First-principles data

compound  space group  method  remark  energy relative to the composition-weighted average of TiSnS4 and TiZrS4 in their P3m1 forms [meV/atom]
Ti2ZrSnS8  #8  rVV10  doubtful: the cell and its end members may not have kept one structure  32.51